Simulation summary

formula  space group  functional  remark  formation energy [eV per atom]  experiment
BeZnTe2  P-4m2  rev-vdW-DF2  doubtful: it includes the strain energy of another functional's geometry  -0.38  -
WTaTe4  R3m  TM  doubtful: it includes the strain energy of another functional's geometry  -0.25  -
Co2Ge2STe3  R3m  SevenNet-0 (machine-learned potential)  -  -0.12  -
Zr2RuHg  P4/mmm  PET-OMat-S (machine-learned potential)  -  -0.37  -
AuZn  Pmma  BEEF-vdW  -  -0.18  AuZn (Pm-3m): formation enthalpy -46.1 kJ/mol (298 K)
RbMgBiBr6  P312  AM05  doubtful: it relaxed to a cell whose proportions differ from the given one's by over 8%  -1.48  -
Cs4BaSr3As2Sb2  Fmm2  PET-OMAD-S+D3(BJ) (machine-learned potential)  -  -0.81  -
ZrPtPb  F-43m  PET-OMAD-S (machine-learned potential)  -  -0.77  -
TiMnRhGe  F-43m  GGA-PBEsol  -  -0.62  -
ScB3N4  P-43m  r²SCAN  -  -0.73  -
MgZrRh  P4/nmm  r²SCAN  -  -0.56  -
Pb4SSeTe2  Pm  rVV10  -  -0.47  -
Ba2LaBiO6  R-3  r²SCAN  -  -2.60  -
Cu2HgPbS2Se2  Fmm2  DFT-LDA  doubtful: it includes the strain energy of another functional's geometry  -0.22  -
Ba2RuAlO6  Fm-3m  rSCAN  not the ground state; doubtful: it includes the strain energy of another functional's geometry  -2.58  -
BaPbSe2  P4/mmm  RPA@r2SCAN  -  -1.47  -
YCuSn  P63mc  r²SCAN  -  -0.69  -
Heusler Rh2CuSn  Fm-3m  r²SCAN  -  -0.37  -
MgScGaS4  Imma  PET-OMAD-S (machine-learned potential)  -  -1.37  -
BaSrNb4O12  P2/m  HSE  -  -2.95  -
Ba2CuO2F2  I4/mmm  WC  -  -2.79  -
SrPt4Ag  F-43m  MS-B86bl  -  -0.43  -
SnPb5Si2  I-4  GGA-PBEsol  -  0.36  -
Ti6CoSe2  P-62m  GGA-PBEsol  -  -0.75  -
CaCuSi3  I4mm  SevenNet-0 (machine-learned potential)  -  -0.30  -
Ca2IrGaN  P4/mmm  GGA-PBEsol  -  -0.60  -
Pt4Te4SSe3  Cm  TM  doubtful: it includes the strain energy of another functional's geometry  -0.31  -
W2Mo2Ir3Pt  Cmm2  DFT-LDA  doubtful: it includes the strain energy of another functional's geometry  -0.36  -
Ni2AuIn  P4/mmm  HSE  -  -0.12  -
Sc4In2GaN7  R3m  r2SCAN+D3(BJ)-ATM  -  -1.28  -
LaGa2Ge2  P-3m1  GGA-PBEsol  -  -0.46  -
SrAg2Au  R3m  GGA-PBEsol  -  -0.31  -